Calculated properties

At the r²SCAN level, the (111) surface plane of BaBiAs₂ (barium bismuth arsenide) in C2/m shows a workfunction of 4.13 eV.
At the r²SCAN level, the (110) surface plane of Heusler MnFe₂Si shows a workfunction of 4.71 eV.
At the r²SCAN level, the (0001) surface plane of SrPtAl intermetallic in P6̄m2 shows a workfunction of 2.04 eV.
According to r²SCAN, the (011̄2) surface plane of Ag₆SnF₁₂ (silver tin fluoride) in R3̄ has a workfunction of 6.47 eV.
According to r²SCAN, the (101̄1) surface plane of Y₂ZrBi₂Se (yttrium zirconium bismuth selenide) in P6₃/mmc has a workfunction of 4.01 eV.
At the r²SCAN level, the (210) surface of W4Al in I4/m shows a workfunction of 4.64 eV.
According to r²SCAN, the (101) surface plane of Ga₂Ge₂Te in I4₁/amd has a workfunction of 4.55 eV.
At the r²SCAN level, the (102) surface plane of Ni₂Pd₃ intermetallic in P4/mmm shows a workfunction of 4.66 eV.
At the r²SCAN level, the (110) surface of Fe7CoRh6 in P4/mmm shows a workfunction of 4.80 eV.
According to r²SCAN, the (112̄0) surface plane of U₅Co₃Ni intermetallic in P3m1 has a workfunction of 3.65 eV.
According to r²SCAN, the (301) surface of MnRhB in Pnma has a workfunction of 4.18 eV.
According to r²SCAN, the (113) surface plane of Fe₂Pd₃CuAl₆ intermetallic in P4/mmm has a workfunction of 4.77 eV.
At the PBEsol level, the (210) surface plane of MnFe intermetallic in Pnma (non-spin-polarized) shows a workfunction of 5.06 eV.
At the r²SCAN level, the (110) surface plane of Mn₄CoGe (manganese cobalt germanide) in P4₂/mmc shows a workfunction of 4.40 eV.
At the r²SCAN level, the (111) surface of TcMn2Os in P4/mmm shows a workfunction of 4.62 eV.
According to r²SCAN, the (101̄4) surface plane of CoB (cobalt boride) in R3̄m (non-spin-polarized) has a workfunction of 5.21 eV.